## Ga4AsN3 (space group P-43m)
RPBE results
formation energy referenced to the F-43m phases of GaN and GaAs: 282 meV atom⁻¹